DFT results

TaMo₂CN₂(112̄0) slab in P6̄m2, 4.3 Å thin film by HSE06 -> density of states within about 0.2 eV of the Fermi level 0.440 states/eV per atom
Y₆GaAs₂(101̄0) slab in P6̄2m, 6.8 Å thin film by r2SCAN -> density of states within about 0.2 eV of the Fermi level 1.039 states/eV per atom
CaInAs(100) slab in P4/nmm, 12.5 Å thin film by HSE06 -> density of states within about 0.2 eV of the Fermi level 0.249 states/eV per atom
HfCo2B2 in I4/mmm, (100) surface, 5.1 Å film by r2SCAN -> density of states within about 0.2 eV of the Fermi level 0.627 states/eV per atom
MoPd₃(100) slab in I4/mmm, 3.8 Å thin film by HSE06 -> density of states within about 0.2 eV of the Fermi level 0.403 states/eV per atom
HfNi₂Si₂(100) slab in P4/nmm, 7.4 Å thin film by vdW-DF2 -> density of states within about 0.2 eV of the Fermi level 0.618 states/eV per atom
Ta3Mo2 in I4/mmm, (110) surface, 9.1 Å film by HSE06 -> density of states within about 0.2 eV of the Fermi level 0.614 states/eV per atom
MgRuO4, (001) film, about 10 Å thick (on the ordered crystal's own axes), with Se for the outermost O by PBEsol (remark: doubtful: the cells may be in different spin or electronic states, so their differences needn't come from the stated change) -> density of states within about 0.2 eV of the Fermi level 0.495 states/eV per atom
YRhAl₄Ge₂(112̄0) slab in R3̄m, 10.2 Å thin film by r2SCAN (remark: doubtful) -> density of states within about 0.2 eV of the Fermi level 0.307 states/eV per atom
Pd₆Sn₂Si, (101̄0)-oriented slab, ≈12-Å-thick layer with the outermost Pd substituted by Ag, indices in the ordered crystal's lattice basis by PBEsol -> density of states within about 0.2 eV of the Fermi level 0.328 states/eV per atom
FePd3Au in C2/c, (001) surface, 9.0 Å film by HSE06 -> density of states within about 0.2 eV of the Fermi level 0.200 states/eV per atom, spin polarisation near the Fermi level -9.42 %, largest spin moment on one atom 3.658 μB
Mg₃La, (0001)-oriented slab, approx. thickness 8 Å, Ca instead of the outermost La by vdW-DF-cx (remark: doubtful) -> density of states within about 0.2 eV of the Fermi level 0.880 states/eV per atom